Computed values

crystal; space group; method; density of states at the Fermi level [per eV per atom]
Ag2Eu3; P4/mbm; r2SCAN; 0.84